Computed values

r²SCAN+rVV10 run on initially bare diamond(100), with symmetric dimers (2×1), after adsorbing 1.0 HF per nm², 1.01 nm² cell (remark: r2SCAN+rVV10's magnetism here may be an artefact) finished: average Bader charge on added F atoms coordinated to 1 C = -0.68 e, mean F-C bond distance for added F coordinated to 1 C = 1.374 Å
HSE06 (relaxed in HSE06) run on Cl_O in amorphous Ga-Zn oxide (Ga:Zn = 1:1), mean over sites (remark: a learned potential made the glass; not checked against measurements) finished: Fermi level, counted upwards from the conduction band minimum, at which the ion takes two electrons and parts into a neutral O vacancy and a distant ion (charge +1) = 0.03 eV
r²SCAN ΔSCF on r²SCAN+rVV10 geometries run on bare α-Al2O3(0001), C atom (in C2H6ClSi; bonded to 3 H and Si; C-Si 1.88 Å) of reacted SiMe2Cl2 (split into C2H6ClSi (on O) and Cl (on Al)), coverage 0.73 per nm² (remark: not checked against measurements; other products may be lower) finished: core-level C 1s binding-energy shift (relative to C bonded to 3 H and Si in gaseous SiMe2Cl2) = -0.99 eV, initial-state part of the C 1s shift (relative to C bonded to 3 H and Si in gaseous SiMe2Cl2) = 0.13 eV, final-state (screening) part of the C 1s shift (relative to C bonded to 3 H and Si in gaseous SiMe2Cl2) = -1.12 eV
optB88-vdW//rev-vdW-DF2 run on SiH₃CH₃* → CH₃* + SiH₃* on CO-precovered (8.6 nm⁻²) Ni/Si-terminated NiSi(111), 1.16 nm² cell (remark: not checked against measurements; the surface itself rearranges; the layer rearranges into a higher form than its reference, and a lower one may exist) finished: ΔE of reaction with adsorbates at infinite separation = -0.37 eV
r²SCAN run on substitutional Co on Mo sites at the MoSi₂(110)/TiN(111) interface (tetragonal MoSi₂, Ti-terminated TiN), most stable site, one solute atom per 0.71 nm², matched at 4:9 surface cells, rotated by 0.1°, TiN strained by 0.9% and 0.6% (remark: an idealized interface, with no sites tried inside the TiN) finished: closest Co-Si separation at the solute atom = 2.26 Å, closest Co-Ti separation at the solute atom = 2.58 Å, closest Co-Mo separation at the solute atom = 2.94 Å, Bader partial charge of the Co impurity atom = -0.70 e, Hirshfeld magnetic moment of the cobalt solute = 0.00 μ_B, volume of the Voronoi polyhedron around the Co solute = 12.2 Å3
PBEsol on HSE06 geometries run on ferroelectric orthorhombic hafnium(IV) oxide, defect pair of carbon replacing oxygen and carbon replacing oxygen (CO–CO), charge +1, spin 1/2, on the O site with 4 Hf at a mean 2.18 Å and the O site with 4 Hf at a mean 2.18 Å, about C1 symmetry, nucleus: O with 4 Hf at 2.11 to 2.33 Å, 3.48 Å from the atom with the most spin (remark: the electron may be partly the host's own) finished: isotropic ¹⁷O hyperfine constant A_iso = -11.3 MHz, ¹⁷O dipolar hyperfine coupling T (A∥ = a_iso + 2T) = -3.71 MHz, oxygen-17 quadrupole coupling constant (QCC) = -1.26 MHz, ∫(ρ↑ − ρ↓) dV over the atom's Voronoi cell = 0.030 electrons
HSE06 on r²SCAN+rVV10 geometries run on m-Hf₀.₅Zr₀.₅O₂ (space group P21/c) with substitutional La at 6.25% and Gd at 6.25% of cation sites plus charge-compensating vacancies at 3.12% of O sites, stress-free, one quasi-random Hf14Zr14La2Gd2O62 cell (remark: not checked against measurements; 4f levels left out) finished: calculated band gap (counting any defect levels) = 5.0 eV
rev-vdW-DF2 run on the reaction H2* → 2 H* on Ni-terminated δ-Ni2Si(100) (axes b < a < c) precovered with 13.4 Si per nm², 1.05 nm² cell (remark: this method missed its lab check on clean surfaces' barriers; it binds differently on the clean surface) finished: transition-state destabilisation relative to the clean surface, both energies referenced to the gas (positive = less stable) = 0.81 eV